DFT results

[r2SCAN+rVV10//rev-vdW-DF2] decomposition of adsorbed CH3NH to adsorbed CH3 and adsorbed NH on Al/Sc-terminated Al3Sc(111) (remark: not checked against measurements): energy change of the surface reaction, each species adsorbed on its own = -1.02 eV
[optB88-vdW//rev-vdW-DF2] H-transfer step from adsorbed CH3C(C)CH to the Ru(0001) surface, CH3C(C)CH* → CH3C(C)C* + H* (remark: not checked against measurements): energy change of the surface reaction, each species adsorbed on its own = 0.16 eV
[RPBE//rev-vdW-DF2] *SiH2Cl2 → *SiHCl2 + *H on CoSi2(111) (Si-terminated) (remark: not checked against measurements): energy change of the surface reaction, each species adsorbed on its own = -0.76 eV
[rev-vdW-DF2//r2SCAN+rVV10] hydrogen-passivated Si(100)-2×1 surface with one hydrogen atom on each dimer atom, etch step (*Si)2(*SiH)SiF + HF(g) → (*Si)(*SiH)SiF2 + *SiH (HF breaking the Si-Si back bond; doped with As; As in place of a subsurface Si, two bonds from the site), cell area 1.18 nm² (remark: not checked against measurements; a state is metallic, and so sensitive to the k-mesh; for very heavy doping, and the dopant's effect is uncertain by about 0.1 eV): product energy minus the sum of the isolated reactant energies = -0.63 eV